Computed values

According to PBE0+SOC, In7P6Sb [R3m] has a calculated band gap of 0.38 eV.

According to WC, chalcopyrite CuBSe2 [I-42d] (-3% uniaxial strain along [001]) has a calculated band gap of 1.17 eV.